DFT results

With r2SCAN, we obtain for tetragonal LiLaInNbN4 (I-4) a calculated Kane energy of the transition across the least direct gap of 0.40 eV.
Calculations on monoclinic Cs8Mg3Zn9Te16 (P2) with r2SCAN yield a volume of 35.9 Å³/atom.
With r2SCAN+D4, we obtain for rhombohedral GeSi2Sb (R-3m) a density of 4.17 g/cm³ and an energy above competing phases of 74 meV/atom.
Calculations on orthorhombic Tl2Zn3S4 (Ibam) with r2SCAN yield a shear modulus of 14 GPa and a Young's modulus of 37 GPa.
Calculations on trigonal Be5Al13C4N11 (P3m1) with DD-r2SCANH yield an excess of the least direct gap over the band gap by DD-r2SCANH of 0.89 eV.
With PBEsol, we obtain for orthorhombic Sc4TaNb3O16 (Pmm2) a magnetic moment of 0.00 μB/atom.
Calculations on rhombohedral Cu4SnP10 (R3m) (temperature: 300) with Boltzmann equation in PET-MAD, on a structure that the potential relaxed and DFT didn't yield a share of the lattice thermal conductivity that is tunnelling between modes at 300 K by the Boltzmann equation in a learned potential of 6.00 %, a share of the heat-carrying phonons' scattering that is by four-phonon collisions at 300 K by the Boltzmann equation in a learned potential of 12.0 %, a free path beyond which half of the heat is carried at 300 K by the Boltzmann equation in a learned potential of 9.3 nm, a lattice thermal conductivity along a at 300 K by the Boltzmann equation in a learned potential of 2.43 W/(m K), a lattice thermal conductivity along b at 300 K by the Boltzmann equation in a learned potential of 2.43 W/(m K) and a lattice thermal conductivity along c at 300 K by the Boltzmann equation in a learned potential of 2.43 W/(m K).
With HSE06, we obtain for orthorhombic BaSn5S6 (Pmn21) a calculated least direct gap of 1.59 eV.
Calculations on hexagonal PaOs2 (P63/mmc) with r2SCAN yield a bulk modulus of 260 GPa.
Calculations on a (1 0 0) slab of cubic Fe5Co24 (I-43m) with r2SCAN yield a surface energy of 2.44 J/m2.
Calculations on tetragonal In4SnBi4 (I4/m) with r2SCAN+rVV10 yield a volume of 28.7 Å³/atom.
Calculations on Mg5ZnSb4 (P3m1) (temperature: 300, bands: hse06, carriers: electrons, doping: 19) with strained cells' levels (r2SCAN, without spin-orbit coupling) yield an electrons' deformation potential of 2.3 eV.